TiMo₃Te₈ in P6̄m2, neutral Te vacancy (site 1 of 4), supercell size: 36 atoms, reference: pure elements / DFT-LDA (remark: doubtful: it includes the strain energy of another functional's geometry) / energy of formation 2.4 eV
Fe₆BGe₂ in P6̄2m, neutral Fe vacancy (13-fold site), supercell size: 27 atoms, reference: pure elements / r2SCAN meta-GGA (remark: doubtful: it includes the strain energy of another functional's geometry) / energy of formation 0.8 eV
ordered Sn₀.₀₆₂₅Ge₀.₉₃₇₅ in Amm2, neutral Ge vacancy (site 1 of 11), in the tin-rich limit, using a cell of 32 atoms / HSE06 hybrid DFT (remark: doubtful: it includes the strain energy of another functional's geometry) / energy of formation 3.0 eV
HfZrMoRh in P4mm, neutral Hf vacancy, supercell size: 32 atoms, reference: pure elements / BEEF-vdW (remark: doubtful: it includes the strain energy of another functional's geometry) / energy of formation 4.2 eV
In₄Al₂N₅As in Cm, neutral Al vacancy (4-fold site), supercell size: 36 atoms, reference: pure elements / DFT (PBEsol) / energy of formation 6.3 eV
CrNi₃ in P6₃/mmc, neutral Ni vacancy, in the nickel-rich limit, using a cell of 24 atoms / DFT (PBEsol) / energy of formation 1.9 eV
GeSi₁₁ in C222, neutral Si vacancy (site 3 of 5), in the germanium-rich limit, using a cell of 24 atoms / LAK (remark: doubtful: it includes the strain energy of another functional's geometry) / energy of formation 4.1 eV
Ca3Ga3Si in P-1, neutral Ga vacancy (next to 2 Ga), 28-atom cell, from the pure elements / DFT (PBEsol) / energy of formation 1.4 eV